cubic Te (Pm-3m) was studied in r²SCAN+D3(BJ), where its density of states N(E) averaged over approximately EF ± 0.2 eV equals 0.544 states/eV per atom and its average Fermi velocity equals 16.09 10⁵ m/s.